DFT results

amorphous Al2O3 with 7.2 OH per nm², reaction O-H* + MoO2Cl2 → O-MoO2Cl* + HCl at a full inhibitor layer of chlorotrimethylsilane (bound by SiMe3Cl + H* → SiC3H9* + HCl; 2.7 per nm²), less one molecule per cell,, 1.11 nm² cell, gas at 10 Pa by transition-state theory on ωB97M-V//r²SCAN+rVV10 (remark: not checked against measurements; one patch of a glass that a learned potential made; the slab has a lower form; with estimated vibrations) -> common logarithm of the net per-site reaction rate in s⁻¹ at 250 °C, competition from other reactions ignored -0.7, common logarithm of the net per-site reaction rate in s⁻¹ at 400 °C, competition from other reactions ignored -0.7, common logarithm of the net per-site reaction rate in s⁻¹ at 550 °C, competition from other reactions ignored -0.7
bare W(110), reaction MoOCl4 → MoOCl3* + Cl* at a full inhibitor layer of 3-hexyne (bound by hexyne → C6H9* + ½ H2; 3.4 per nm²), less one molecule per cell,, 1.48 nm² cell, gas at 10 Pa by transition-state theory on optB88-vdW//r²SCAN+rVV10 (remark: not checked against measurements; from a constrained structure, not a true saddle; its electronic state is in doubt; with estimated vibrations) -> common logarithm of the net per-site reaction rate in s⁻¹ at 250 °C, competition from other reactions ignored 4.2, common logarithm of the net per-site reaction rate in s⁻¹ at 400 °C, competition from other reactions ignored 4.1, common logarithm of the net per-site reaction rate in s⁻¹ at 550 °C, competition from other reactions ignored 4.1
clean Ru(0001), reaction Hf(NMe2)4 → C8H23HfN4* + H* (by C-H scission; Hf(NMe2)4 = tetrakis(dimethylamido)hafnium) at a full inhibitor layer of bis(dimethylamino)dimethylsilane (bound by SiMe2(NMe2)2 → SiC6H17N2* + ½ H2; 1.9 per nm²), less one molecule per cell,, 1.57 nm² cell, gas at 10 Pa by transition-state theory on rev-vdW-DF2//r²SCAN+rVV10 (remark: not checked against measurements; an unconfirmed saddle; assumes that the H is carried off; with estimated vibrations) -> common logarithm of the net per-site reaction rate in s⁻¹ at 150 °C, competition from other reactions ignored -2.0, common logarithm of the net per-site reaction rate in s⁻¹ at 250 °C, competition from other reactions ignored -2.9, common logarithm of the net per-site reaction rate in s⁻¹ at 350 °C, competition from other reactions ignored -3.5
bare Cu(111), reaction SiMe(NMe2)3 → C7H20N3Si* + H* (by C-H scission; SiMe(NMe2)3 = tris(dimethylamino)(methyl)silane), 0.88 nm² cell, gas at 10 Pa by transition-state theory on r²SCAN+rVV10 (remark: this method missed its lab check on sticking probabilities; assumes that the H is carried off) -> common logarithm of the net per-site reaction rate in s⁻¹ at 150 °C, competition from other reactions ignored 0.3, common logarithm of the net per-site reaction rate in s⁻¹ at 250 °C, competition from other reactions ignored -0.1, common logarithm of the net per-site reaction rate in s⁻¹ at 350 °C, competition from other reactions ignored -0.3, common logarithm of the net per-site reaction rate in s⁻¹ at 450 °C, competition from other reactions ignored -0.5
amorphous HfO2 film surface with an areal OH density of 6.7/nm², reaction HfCl4 → HfCl3* + Cl* at a full inhibitor layer of (dimethylamino)trimethylsilane (bound by SiMe3(NMe2) + H* → SiC3H9* + C2H7N; 2.5 per nm²), less one molecule per cell,, 1.19 nm² cell, gas at 10 Pa by transition-state theory on ωB97M-V//r²SCAN+rVV10 (remark: not checked against measurements; an unconfirmed saddle; in the adsorbed product the ligand only bridges to the surface; one patch of a glass that a learned potential made; the product can fall back, so it assumes a further step that takes 1 s; with estimated vibrations) -> common logarithm of the net per-site reaction rate in s⁻¹ at 150 °C, competition from other reactions ignored -2.8, common logarithm of the net per-site reaction rate in s⁻¹ at 250 °C, competition from other reactions ignored -2.1, common logarithm of the net per-site reaction rate in s⁻¹ at 350 °C, competition from other reactions ignored -1.6
amorphous SiO2 film surface with an areal OH density of 4.1/nm², reaction O-[C6H15Si]* + Hf(NMe2)4 → O-Hf(NMe2)3* + [C6H15Si]NMe2 (Hf(NMe2)4 = tetrakis(dimethylamido)hafnium) at a full inhibitor layer of butyl(dimethylamino)dimethylsilane (bound by SiMe2(nBu)(NMe2) + H* → SiC6H15* + C2H7N; 2.1 per nm²), less one molecule per cell,, 1.45 nm² cell, gas at 10 Pa by transition-state theory on ωB97M-V//r²SCAN+rVV10 (remark: not checked against measurements; an unconfirmed saddle; one patch of a glass that a learned potential made; the slab has a lower form; with estimated vibrations) -> common logarithm of the net per-site reaction rate in s⁻¹ at 150 °C, competition from other reactions ignored -13.9, common logarithm of the net per-site reaction rate in s⁻¹ at 250 °C, competition from other reactions ignored -12.3, common logarithm of the net per-site reaction rate in s⁻¹ at 350 °C, competition from other reactions ignored -11.2
a-Si3N4 with 4.3 NH2/nm² and 4.3 NH/nm², reaction [C2H3O2]* + Ti(NMe2)4 → NMe2* + [C2H3O2]Ti(NMe2)3 (Ti(NMe2)4 = tetrakis(dimethylamido)titanium) at a full inhibitor layer of acetic acid (bound by AcOH + NH2* → C2H3O2* + NH3; 4.3 per nm²), less one molecule per cell,, 1.16 nm² cell, gas at 10 Pa by transition-state theory on HSE06-D3(BJ)//r²SCAN+rVV10 (remark: not checked against measurements; its edge-sharing tetrahedra may be unusually reactive; one patch of a glass that a learned potential made; the slab has a lower form; with estimated vibrations) -> common logarithm of the net per-site reaction rate in s⁻¹ at 150 °C, competition from other reactions ignored -31.2, common logarithm of the net per-site reaction rate in s⁻¹ at 250 °C, competition from other reactions ignored -26.1, common logarithm of the net per-site reaction rate in s⁻¹ at 350 °C, competition from other reactions ignored -22.5
amorphous WO3 with 4.1 OH per nm² (a model of tungsten's native oxide), reaction O-H* + MoO2Cl2 → O-MoO2Cl* + HCl at a full inhibitor layer of ethanol (bound by EtOH + OH* → C2H5O* + H2O; 3.4 per nm²), less one molecule per cell,, 1.46 nm² cell, gas at 10 Pa by transition-state theory on rev-vdW-DF2//r²SCAN+rVV10 (remark: not checked against measurements; from a constrained structure, not a true saddle; one patch of a glass that a learned potential made; with estimated vibrations) -> common logarithm of the net per-site reaction rate in s⁻¹ at 250 °C, competition from other reactions ignored -1.5, common logarithm of the net per-site reaction rate in s⁻¹ at 400 °C, competition from other reactions ignored -1.3, common logarithm of the net per-site reaction rate in s⁻¹ at 550 °C, competition from other reactions ignored -1.2
clean Mo(110), reaction RuO4 → Ru* + O* + O* + O* + O*, 1.12 nm² cell, gas at 10 Pa by transition-state theory on r²SCAN+rVV10 (remark: this method missed its lab check on sticking probabilities) -> common logarithm of the net per-site reaction rate in s⁻¹ at 150 °C, competition from other reactions ignored -19.9, common logarithm of the net per-site reaction rate in s⁻¹ at 250 °C, competition from other reactions ignored -13.4, common logarithm of the net per-site reaction rate in s⁻¹ at 350 °C, competition from other reactions ignored -9.1, common logarithm of the net per-site reaction rate in s⁻¹ at 450 °C, competition from other reactions ignored -5.9
amorphous MoO3 with 4.1 OH per nm² (a model of molybdenum's native oxide), reaction [C4H9O3P]H* + HfCl4 → [C4H9O3P]HfCl3* + HCl at a full inhibitor layer of butylphosphonic acid (bound by BuPO3H2 + OH* → PC4H10O3* + H2O; 3.4 per nm²), less one molecule per cell,, 1.46 nm² cell, gas at 10 Pa by transition-state theory on r²SCAN+rVV10 (remark: not checked against measurements; a structure isn't fully relaxed; from a constrained structure, not a true saddle; one patch of a glass that a learned potential made; the reference layer relaxed to a lower form; with estimated vibrations) -> common logarithm of the net per-site reaction rate in s⁻¹ at 150 °C, competition from other reactions ignored 4.1, common logarithm of the net per-site reaction rate in s⁻¹ at 250 °C, competition from other reactions ignored 4.1, common logarithm of the net per-site reaction rate in s⁻¹ at 350 °C, competition from other reactions ignored 4.1
clean TiN(100) surface, reaction Mo(cht)(CO)3 → C10H7MoO3* + H* (by C-H scission, on the surface's metal atoms; Mo(cht)(CO)3 = tricarbonyl(cycloheptatriene)molybdenum) at a full inhibitor layer of butylphosphonic acid (bound by BuPO3H2 → PC4H10O3* + ½ H2; 5.6 per nm²), less one molecule per cell,, 1.78 nm² cell, gas at 10 Pa by transition-state theory on r²SCAN+rVV10 (remark: not checked against measurements; from a constrained structure, not a true saddle; its electronic state is in doubt; the final products' energy is unknown; with estimated vibrations) -> common logarithm of the net per-site reaction rate in s⁻¹ at 150 °C, competition from other reactions ignored -47.1, common logarithm of the net per-site reaction rate in s⁻¹ at 250 °C, competition from other reactions ignored -38.7, common logarithm of the net per-site reaction rate in s⁻¹ at 350 °C, competition from other reactions ignored -33.0